Calculated properties

crystal, space group, theory, volume [Å³/atom]
AuRh8La3, No. 166, DFT (r2SCAN), 18.4
TlCa2TaO6, R3, DFT (r2SCAN), 13.4
BiSn2Pt3, No. 63, DFT (r2SCAN), 21.2
BaCaMnTe3, Pnma, r2SCAN+rVV10, 33.4